At the DFT-PBEsol level, YScAu in I4mm shows a cell volume per atom of 23.2 Å³/atom.
At the DFT-r2SCAN level, PtAgCu2 in P4mm shows a cell volume per atom of 13.8 Å³/atom.
According to DFT-PBEsol, Zn3Se2Te in P3m1 has a cell volume per atom of 24.2 Å³/atom.
At the DFT-r2SCAN level, MgCu2SnSe4 in P-42m shows a cell volume per atom of 24.0 Å³/atom.
At the rVV10 level, ordered Hf0.5Ti0.5S0.25Se1.75 in P3m1 (ε_biax = +2% in the (0001) plane) shows a cell volume per atom of 24.4 Å³/atom.
According to vdW-DF, ilmenite cadmium metastannate has a cell volume per atom of 14.3 Å³/atom.
According to DFT-PBEsol, Ba2LaTaO6 in C2/m (ε_biax = -3% in the (001) plane) has a cell volume per atom of 15.4 Å³/atom.
According to PET-OMat-S (machine-learned potential), NiAu2Sn2 in P-6m2 has a cell volume per atom of 19.7 Å³/atom.